DFT results

PBEsol ΔSCF on r2SCAN+rVV10 geometries gives a surface Ti atom (bonded to 5 N, and to S of the adsorbate; 0.4 Å above the adsorbate-free surface's top heavy atom) beside adsorbed atomic S on bare, unpassivated (100) TiN (adsorbed at an areal density of 0.86/nm²) (remark: its lab check passed, but had no case like this; a bond of the surface opens) a core-level Ti 2p3/2 binding-energy shift (relative to the substrate's own line) of 0.31 eV.
r2SCAN ΔSCF on r2SCAN+rVV10 geometries gives a Ti atom (in Br2Ti; bonded to 2 Br, and to 2 O of the surface) of the adsorbed product of the step O-H* + O-TiBr3* → (O)2TiBr2* + HBr (earlier: TiBr4 binds at O-H and loses Br as HBr) on TiO₂(001) (anatase, hydroxylated, terminal OH at 4.7 nm⁻²) (adsorbed at an areal density of 0.78/nm²) (remark: its lab check passed, but had no case like this; the real surface's full reconstruction is left out; the product may have lower forms; less sure for a transition metal in a compound) a core-level Ti 2p3/2 binding-energy shift (relative to the substrate's own line) of -0.61 eV, an initial-state part of the Ti 2p3/2 shift (relative to the substrate's own line) of -0.83 eV and a final-state (screening) part of the Ti 2p3/2 shift (relative to the substrate's own line) of 0.22 eV.
PBEsol ΔSCF on r2SCAN+rVV10 geometries predicts that a Ti atom (bonded to 4 I, and to Ru of the surface) of intact adsorbed TiI4 on bare Ru(0001) (coverage 0.99 per nm²) (remark: not checked against measurements; partly dissociated, with a bond stretched by over 18%; at best metastable, as a reacted form is lower; less sure for a transition metal in a compound) has a core-level Ti 2p3/2 binding-energy shift (relative to Ti bonded to 4 I in gaseous titanium tetraiodide, after adding the adsorbate-free surface's work function) of -3.39 eV.
r2SCAN ΔSCF on r2SCAN+rVV10 geometries gives a surface Ti atom (bonded to 8 Si, and to F of the adsorbate; level with the adsorbate-free surface's top heavy atom) beside intact adsorbed CH3F on bare C54-TiSi2(001) (coverage 0.64 per nm²) (remark: its lab check passed, but had no case like this; the thin slab distorts; the surface is metastable, as it has a lower form) a core-level Ti 2p3/2 binding-energy shift (relative to the substrate's own line) of 0.63 eV, an initial-state part of the Ti 2p3/2 shift (relative to the substrate's own line) of 1.01 eV and a final-state (screening) part of the Ti 2p3/2 shift (relative to the substrate's own line) of -0.38 eV.
HSE06 ΔSCF on r2SCAN+rVV10 geometries gives a Ti atom (bonded to 4 I, and to Si of the surface) of intact adsorbed TiI4 on bare Si(100), with buckled dimers (p(2×2)) (coverage 0.85 per nm²) (remark: not checked against measurements; at best metastable, as a reacted form is lower; less sure, as electrons probably drifted into a level that the hole pulls down; about the mean of a spin-split line; less sure for a transition metal in a compound) a core-level Ti 2p3/2 binding-energy shift (relative to Ti bonded to 4 I in gaseous titanium tetraiodide) of -3.57 eV.
PBEsol ΔSCF on r2SCAN+rVV10 geometries gives a Ti atom (in Cl3Ti; bonded to 3 Cl, and to 2 O of the surface) of the adsorbed product of the step TiCl3* → TiCl2* + Cl* (earlier: TiCl4 dissociates at its bond to Cl) on clean monoclinic HfO₂(1̄11) surface (adsorbed at an areal density of 0.76/nm²) (remark: not checked against measurements; the product may have lower forms; less sure, as electrons probably drifted into a level that the hole pulls down; less sure for a transition metal in a compound) a core-level Ti 2p3/2 binding-energy shift (relative to Ti bonded to 4 Cl in gaseous TiCl4) of -1.89 eV.
PBEsol ΔSCF on r2SCAN+rVV10 geometries predicts that a Ti atom (in Cl3Ti; bonded to 3 Cl, and to 3 O of the surface) of the adsorbed product of the step O-H* + TiCl4 → O-TiCl3* + HCl on MgO(111) (hydroxylated, bridging OH: 13.1 nm⁻²) (adsorbed at an areal density of 1.09/nm²) (remark: not checked against measurements; the product may have lower forms; less sure, as electrons probably drifted into a level that the hole pulls down; less sure for a transition metal in a compound) has a core-level Ti 2p3/2 binding-energy shift (relative to Ti bonded to 4 Cl in gaseous TiCl4) of -4.57 eV.
r2SCAN ΔSCF on r2SCAN+rVV10 geometries predicts that a Ti atom (bonded to 4 I, and to 3 Si and 4 Ni of the surface) of intact adsorbed TiI4 on bare NiSi(010), in the setting Pnma, whose b is the shortest axis (coverage 0.89 per nm²) (remark: not checked against measurements; the thin slab distorts; the surface is metastable, as it has a lower form; partly dissociated, with a bond stretched by over 18%; at best metastable, as a reacted form is lower; less sure for a transition metal in a compound) has a core-level Ti 2p3/2 binding-energy shift (relative to Ti bonded to 4 I in gaseous titanium tetraiodide, after adding the adsorbate-free surface's work function) of -3.92 eV, an initial-state part of the Ti 2p3/2 shift (relative to Ti bonded to 4 I in gaseous titanium tetraiodide, after adding the adsorbate-free surface's work function) of -1.14 eV and a final-state (screening) part of the Ti 2p3/2 shift (relative to Ti bonded to 4 I in gaseous titanium tetraiodide, after adding the adsorbate-free surface's work function) of -2.78 eV.